Calculated properties

Task: estimate the LAK on r2SCAN geometries result for an O atom (bonded to 3 Ga; 3.11 Å from the defect) at an O vacancy (charge +2; the missing O was bonded to 3 Ga; nearest metals Ga at 2.2 Å, Ga at 2.6 Å, Ga at 2.6 Å, Ga at 3.1 Å and Ga at 3.2 Å) in amorphous In-Ga mixed oxide with a molar In-to-Ga ratio of 1:2 (remark: such values missed their lab check; a learned potential made the glass; includes a lasting rearrangement of the glass; the sign means little, as η is near 1).
Answer: NQCC C_Q for ¹⁷O 5.27 MHz

Q: What does HSE06 on r2SCAN geometries give for an O atom (bonded to 3 Ga; 3.79 Å from the defect) at an O vacancy (charge 0; the missing O was bonded to 1 Ga and 2 Zn; nearest metals Ga at 1.5 Å, Zn at 1.8 Å, Zn at 2.1 Å, Ga at 2.8 Å and Ga at 3.3 Å) in amorphous Ga-Zn mixed oxide with a molar Ga-to-Zn ratio of 1:1 (remark: such values missed their lab check; a learned potential made the glass; the sign means little, as η is near 1)?
A: The NQCC C_Q for ¹⁷O is -4.09 MHz.

Q: What does HSE06 on r2SCAN geometries give for an O atom (bonded to 1 Ga and 2 Zn; 3.79 Å from the defect) at an O vacancy (charge +2; the missing O was bonded to 3 Ga; nearest metals Ga at 2.5 Å, Ga at 3.3 Å, Zn at 3.3 Å, Zn at 3.4 Å and Ga at 3.5 Å) in amorphous Ga-Zn mixed oxide with a molar Ga-to-Zn ratio of 2:1 (remark: such values missed their lab check; a learned potential made the glass; includes a lasting rearrangement of the glass)?
A: The NQCC C_Q for ¹⁷O is 5.69 MHz.

Task: estimate the LAK on r2SCAN geometries result for an O atom (bonded to 3 In and 1 Zn at 2.01 to 2.18 Å) in amorphous In-Ga-Zn oxide (In:Ga:Zn = 3:1:1) (defect-free, quenched sample 6) (remark: such values missed their lab check; a learned potential made the glass).
Answer: NQCC C_Q for ¹⁷O -1.80 MHz

Task: estimate the HSE06 on r2SCAN geometries result for an O atom (bonded to 4 Zn; 3.55 Å from the defect) at interstitial H (charge +1; as a hydroxyl; nearest metals Zn at 2.4 Å, Zn at 2.5 Å, Zn at 2.5 Å, Zn at 2.6 Å and Zn at 2.8 Å) in amorphous Ga-Zn oxide (Ga:Zn = 1:5) (remark: such values missed their lab check; a learned potential made the glass; includes a lasting rearrangement of the glass; the sign means little, as η is near 1).
Answer: NQCC C_Q for ¹⁷O 2.52 MHz

Task: estimate the HSE06 on r2SCAN geometries result for an O atom (bonded to 1 In and 2 Ga; 3.41 Å from the defect) at interstitial H (charge +1; as a hydroxyl; nearest metals Ga at 2.6 Å, In at 2.7 Å, In at 2.7 Å, Zn at 3.2 Å and Ga at 3.2 Å) in amorphous indium gallium zinc oxide with an atomic ratio of In:Ga:Zn = 2:3:1 (remark: such values missed their lab check; a learned potential made the glass; includes a lasting rearrangement of the glass).
Answer: NQCC C_Q for ¹⁷O 4.96 MHz

Task: estimate the HSE06 on r2SCAN geometries result for an O atom (bonded to 3 Zn; 3.19 Å from the defect) at an O vacancy holding one H (charge -1; as H on metal; the missing O was bonded to 1 Ga and 3 Zn; nearest metals Zn at 1.9 Å, Zn at 2.0 Å, Ga at 2.1 Å, Zn at 2.7 Å and Ga at 2.8 Å) in amorphous In-Ga-Zn oxide (In:Ga:Zn = 1:3:6) (remark: such values missed their lab check; a learned potential made the glass; metals trap two of the electrons, and in HSE06 such forms are almost never as stable as charge +1).
Answer: NQCC C_Q for ¹⁷O 3.61 MHz

Q: What does LAK on r2SCAN geometries give for an O atom (bonded to 3 Ga at 1.88 to 1.97 Å) in amorphous In-Ga mixed oxide with a molar In-to-Ga ratio of 1:1 (defect-free quenched configuration #8) (remark: such values missed their lab check; a learned potential made the glass)?
A: The NQCC C_Q for ¹⁷O is 5.05 MHz.